Simulation summary

Within DFT-HSE06, 1T-platinum disulfide is found to have a calculated direct band gap of 1.40 eV.
TcNb5Hf2 (space group P4/mmm, no. 123) was studied in DFT-r2SCAN, where its volume per atom equals 18.3 Å^3/atom.
the TaTiB2(010) surface (space group Pmc21, no. 26) was studied in DFT-PBEsol, where its E_surf equals 3.56 J/m^2.
As2TeO8 (space group P21/c, no. 14) was studied in r²SCAN+rVV10, where its G equals 83 GPa and its Young's modulus equals 189 GPa.
ordered Hg0.5Zn0.5Te (space group I-42d, no. 122) was studied in r²SCAN+rVV10, harmonic, where its minimum optical phonon frequency at q = 0 (r2SCAN, imaginary given as negative) equals 25 cm⁻¹, its highest Γ-point phonon frequency without LO-TO splitting (r2SCAN) equals 185 cm⁻¹, its softest cell-doubling zone-boundary phonon in r2SCAN (imaginary frequencies given as negative) equals 21 cm⁻¹, its largest imaginary phonon frequency (r2SCAN, given as negative, 0 if none) equals 0 cm⁻¹, its highest lattice vibrational frequency from the r2SCAN meta-GGA equals 196 cm⁻¹ and its phonon DOS centroid (r2SCAN) equals 106 cm⁻¹.
Within DFT-r2SCAN, AlGaCu2O4 (space group C2/m, no. 12) is found to have a net spin moment of 0.00 μB per atom.
Within Boltzmann equation in the hybrid HSE06, AlBe2PN4 (space group Pc, no. 7) is found to have a κC/(κP + κC) at 300 K (phonon BTE, HSE06) of 0.19 %, a HSE06 Boltzmann-transport lattice thermal conductivity anisotropy (highest/lowest direction) at 300 K of 1.12, a HSE06 Boltzmann-transport lattice thermal conductivity κl along the poorest-conducting direction at 300 K of 84.79 W/(m·K), an avg. phonon linewidth/frequency (300 K, BTE, HSE06) of 0.24 % and an orientation-averaged phonon thermal conductivity at 300 K calculated with the HSE06 hybrid functional of 88.8 W/(m·K).
CsInO2 (space group Pbca) was studied in DFT-HSE06, where its calculated Eg equals 3.50 eV.
Within DFT-r2SCAN, SnIrHf (space group P-62m, no. 189) is found to have a volume per atom of 19.0 Å^3/atom.
Ti3Al8N12 (space group Cm, no. 8) was studied in DFT-r2SCAN, where its formation energy per atom equals -1.52 eV atom⁻¹.
Within DFT-r2SCAN, FeTi4Sb2 (space group I4/mcm, no. 140) is found to have a bulk modulus B0 of 93 GPa.
ScOBr (scandium oxybromide) (space group Pmmn, no. 59) was studied in r²SCAN+rVV10, where its calculated Eg equals 3.76 eV.